Computed values

formula	case	theory	ground-state Bader charge of N [e]	Bader charge difference Δq of N (defective minus pristine crystal) [e]
β-Si$_3$N$_4$	O$_\text{N}$-Ge$_\text{Si}$ complex, charge +1, on the N site with 3 Si at 1.73 Å, atom: N with 2 Si at 1.73 to 1.74 Å and 1 Ge at 1.79 Å, 1.8 Å from the defect	r²SCAN	-2.07	0.26